DFT results

## AgHgSBr (Pmma)
r²SCAN+rVV10 results
volume: 26.4 Å³ per atom